La<sub>2</sub>RhCo<sub>3</sub>As<sub>4</sub> (P-4m2, no. 115) by GGA-PBEsol -> bulk modulus K 144 GPa
TaVMo, (100)-oriented slab, with a thickness of about 8 Å, orientation given in the ordered crystal's own axes by rMS-RPBEl -> electron work function 3.71 eV